DFT results

r2SCAN+SOC gives Pd-site Au (4-fold site) in tetragonal Ca2MgPd3As4 (P-4m2) (1 in every 12 substituted) a density of states within about 0.4 eV of the Fermi level of 0.342 states/eV per atom. r2SCAN predicts that Mn substituting for Mg (9-fold site) in Ba3CaMg4 (P4/mmm) (1 in 16) has a density of states within about 0.4 eV of the Fermi level of 0.897 states/eV per atom, a spin polarisation near the Fermi level of -0.54 %, a net spin moment of the cell of 4.89 μB and a largest spin moment on one atom of 4.892 μB. PBEsol predicts that Zr3In (P63/mmc) (remark: doubtful: the average over energy may be far from the value at the Fermi level itself, and can even change the other way) has a density of states within about 0.4 eV of the Fermi level of 0.923 states/eV per atom. HSEsol predicts that Ca2PdNi3As4 (P-4m2) has a density of states within about 0.4 eV of the Fermi level of 0.404 states/eV per atom. r2SCAN predicts that Mo-site Bi in Mo2GaC MAX phase (1 in every 16 substituted) has a density of states within about 0.4 eV of the Fermi level of 0.572 states/eV per atom. r2SCAN gives neutral antisite Zr on the Ru sublattice in cubic ScZrRu2 (Fm-3m) (simulation box of 32 atoms) (remark: doubtful: the average over energy may be far from the value at the Fermi level itself, and can even change the other way) a density of states within about 0.4 eV of the Fermi level of 0.488 states/eV per atom. OFR2 predicts that neutral antisite Sc on the Zr sublattice in tetragonal ScZr2InN (P4/mmm) (simulation box of 30 atoms) has a density of states within about 0.4 eV of the Fermi level of 0.633 states/eV per atom. HSE12 predicts that O substituting for N (next to 3 Hf and 3 Ti) in HfZrTi2N4 (R-3m) (25% O) has a density of states within about 0.4 eV of the Fermi level of 0.301 states/eV per atom. HSE06 predicts that a neutral C interstitial in HfTaPd6 (P63/mmc) (32-atom cell) has a density of states within about 0.4 eV of the Fermi level of 0.240 states/eV per atom. LDA gives a neutral O monovacancy (site 1 of 2) in monoclinic Zr8NO3 (C2/m) (simulation box of 36 atoms) a density of states within about 0.4 eV of the Fermi level of 0.595 states/eV per atom. PBEsol gives Al-site Sb in D0c Pt3Al (1 in every 8 substituted) a density of states within about 0.4 eV of the Fermi level of 0.492 states/eV per atom. PBEsol gives a neutral Sr self-interstitial in cubic ordered Ba0.5Sr0.5Mg2 (F-43m) (simulation box of 24 atoms) a density of states within about 0.4 eV of the Fermi level of 0.775 states/eV per atom. LDA predicts that Pt substituting for Au in Pd5Au2Cu (I4/mmm) (25% Pt) (remark: doubtful: the k-mesh, or the interpolation on it, may be too coarse) has a density of states within about 0.4 eV of the Fermi level of 1.123 states/eV per atom. AM05 predicts that S substituting for O (site 8 of 9) in Ba2Ru7O18 (P-1) (1 in 18) has a density of states within about 0.4 eV of the Fermi level of 0.722 states/eV per atom, a spin polarisation near the Fermi level of -0.75 %, a net spin moment of the cell of 0.461 μB and a largest spin moment on one atom of 0.339 μB. r2SCAN gives neutral antisite Al on the Y sublattice in trigonal Y3RhAl3Sn2 (P31m) (simulation box of 27 atoms) a density of states within about 0.4 eV of the Fermi level of 0.350 states/eV per atom. WC gives Mg2Au3AgHg3 (Cm) a density of states within about 0.4 eV of the Fermi level of 0.237 states/eV per atom. r2SCAN predicts that a neutral O monovacancy in tetragonal La2Y4Sn3O2 (I4/mmm) (simulation box of 33 atoms) (remark: doubtful: the average over energy may be far from the value at the Fermi level itself, and can even change the other way) has a density of states within about 0.4 eV of the Fermi level of 0.593 states/eV per atom. r2SCAN+SOC predicts that neutral antisite Zr on the In sublattice (next to 6 In, 4 Ti and 2 Zr) in tetragonal ZrTi2In5 (I4/mmm) (simulation box of 32 atoms) has a density of states within about 0.4 eV of the Fermi level of 0.604 states/eV per atom. PBEsol gives Zr3TaAl2C2 (Cm) a density of states within about 0.4 eV of the Fermi level of 0.363 states/eV per atom and an energy of mixing from Ta2AlC and Zr2AlC in the P63/mmc structure of -15.69 meV/atom. HSE06 gives neutral antisite Co on the Ti sublattice (12-fold site) in trigonal Ti6CoSe2 (P31m) (simulation box of 27 atoms) a density of states within about 0.4 eV of the Fermi level of 0.492 states/eV per atom. r2SCAN gives Zr-site Mn in tetragonal Co2ZrSi2 (I4/mmm) (1 in every 5 substituted) a density of states within about 0.4 eV of the Fermi level of 0.470 states/eV per atom, a spin polarisation near the Fermi level of 3.32 %, a net spin moment of the cell of 4.542 μB and a largest spin moment on one atom of 4.215 μB. HISS predicts that a neutral Al monovacancy (next to 6 Al, 2 Cu, 3 Mo and 1 W) in orthorhombic WMo3Cu2Al10 (Cmmm) (simulation box of 32 atoms) has a density of states within about 0.4 eV of the Fermi level of 0.285 states/eV per atom. r2SCAN+D3(BJ) predicts that Pt-site Bi (site 1 of 2) in trigonal VPt3S8 (P-3m1) (1 in every 9 substituted) has a density of states within about 0.4 eV of the Fermi level of 0.300 states/eV per atom, a spin polarisation near the Fermi level of 62.12 % and a largest spin moment on one atom of 1.393 μB. LDA gives Pb substituting for Mg in MgTi3C (Pm-3m) (1 in 7) a density of states within about 0.4 eV of the Fermi level of 0.656 states/eV per atom. HSE06 predicts that C-site Si (next to 1 Al) in tetragonal Y5Al3C4 (P4/mbm) (1 in every 16 substituted) has a density of states within about 0.4 eV of the Fermi level of 0.230 states/eV per atom. HSE06 gives a neutral Ba monovacancy in cubic Ba4LaSn3O12 (Im-3m) (simulation box of 40 atoms) a density of states within about 0.4 eV of the Fermi level of 0.614 states/eV per atom. HSEsol gives the neutral H interstitial in tetragonal Ba2Pt3PdZn4 (P-4m2) (simulation box of 30 atoms) a density of states within about 0.4 eV of the Fermi level of 0.279 states/eV per atom. PBEsol gives Ga substituting for Au in AuGeAs2 (I-42d) (1 in 8) a density of states within about 0.4 eV of the Fermi level of 0.361 states/eV per atom. PBEsol predicts that tetragonal Y4ScAs5 (I4/m) has a density of states within about 0.4 eV of the Fermi level of 0.133 states/eV per atom. PBEsol predicts that a neutral Sn monovacancy in trigonal La6NiSn2 (P31m) (simulation box of 27 atoms) has a density of states within about 0.4 eV of the Fermi level of 1.245 states/eV per atom. r2SCAN gives Pt-site Ag in trigonal Hf6PtGe2 (P31m) (1 in every 6 substituted) a density of states within about 0.4 eV of the Fermi level of 0.770 states/eV per atom. SOGGA predicts that neutral antisite P on the Cu sublattice (site 2 of 2) in triclinic Y2Cu2P3 (P-1) (simulation box of 28 atoms) has a density of states within about 0.4 eV of the Fermi level of 0.242 states/eV per atom.